When CsRhSe2 (space group P-3m1) is calculated with SevenNet-0 (machine-learned potential), the average volume per atom is 27.1 Å³/atom. When BaVF6 (space group R-3m) is calculated with r²SCANh, the calculated width of the largest electronic gap close to E_F is 2.481 eV, the calculated energy separation between the highest filled and lowest empty states is 2.246 eV and the maximum local spin moment is 0.842 Bohr magnetons.